According to HSE06, sodium calcium lutetium fluoride (NaCaLuF6) (space group Imm2) has a calculated band gap of 9.03 eV.
According to r2SCAN+U+rVV10, lithium titanium vanadium oxide (LiTiVO4) (space group Imma) has a V/N of 10.4 A^3/atom.